[r²SCAN+rVV10] CdMe2 adsorbed on α-cristobalite SiO2(101) with 4.9 single silanols per nm², coverage 0.61 per nm², intact: deformation energy of the surface = 0.10 eV, deformation energy of the adsorbate = 0.06 eV, interaction energy of the deformed adsorbate and surface = -0.76 eV, nonlocal dispersion term of the adsorption energy = -0.23 eV
[r²SCAN-D4/SMD//B3LYP-D4 with no outer waters] aqueous conversion of [Pd(C2H7NO)(H2O)2]²⁺ (square planar, singlet, ligand bound by 1 alcohol OH and 1 amine N, protonated at coordinated alcohol O) to [Pd(C2H7NO)(H2O)3]²⁺ (square planar, singlet, ligand bound by 1 amine N, protonated at alcohol O), balanced by liquid water; ligand, in any protonation state: ethanolamine (remark: not checked against measurements): standard Gibbs energy change at 25 °C = 5.1 kJ/mol